DFT results

When the band of the scissor of GeH2 bonded to two Si (one mode per cell) at the reacting site before the step Cl* + H* → HCl(g) (with one atom from each of two neighbouring top atoms that aren't dimerised (SiH-Cl and GeH-H); each site atom also has an outer H) on otherwise hydrogen-saturated 2×1 silicon (001) surface (lateral cell size 2.4 nm²) is calculated with DFT-PBEsol, the band position (harmonic approximation) is 796 cm-1.